Simulation summary

amorphous SiO2 with a surface OH density of 4.1 nm⁻², band of the Hf-N stretch of N bonded to two C and Hf (mixed with the N-C stretch of CH3 bonded to N; one mode per cell) at the reacting site before the step (O)2Hf(NEtMe)2* + H2O → (O)2Hf(NEtMe)(OH)* + HNEtMe (earlier: Hf(NEtMe)4 binds at O-H and loses NEtMe as HNEtMe, then the grafted group loses NEtMe as HNEtMe to another O-H), 1.5 nm² cell; r2SCAN+rVV10 (remark: not checked against measurements; one small patch, and a learned potential made the glass); IR intensity per cell with the field normal to the surface: 12 km/mol